Simulation summary

| Compound | Space group | System | Method | Result |
|---|---|---|---|---|
| Ti5VIr6 | Immm | - | PET-OMat-S (machine-learned potential) | shear modulus (Hill average) 93.83 GPa; Young's modulus (Hill average) 246.9 GPa; Poisson's ratio (Hill average) 0.316; longitudinal speed of sound in a polycrystal 5.096 km/s; transverse speed of sound in a polycrystal 2.646 km/s; elastic Debye temperature 358.2 K |
| L12 ScIr3 | Pm-3m | neutral Ir vacancy, 32-atom cell, Sc-rich | DFT-r2SCAN | formation energy 1.23 eV |